crystal	case	functional	remark	C_Q(¹⁷O) [MHz]	EFG asymmetry parameter η
amorphous InGaZnO4 of low density (5.24 g/cm³)	O atom (bonded to 2 In and 2 Zn; 3.67 Å from the defect) (the lower in coupling of 2 such) at interstitial H (charge +1; as a hydroxyl; nearest metals Zn at 2.5 Å, Zn at 2.5 Å, In at 2.8 Å, In at 2.8 Å and Ga at 2.9 Å)	r2SCAN	such values missed their lab check; a learned potential made the glass; includes a lasting rearrangement of the glass	0.99	0.41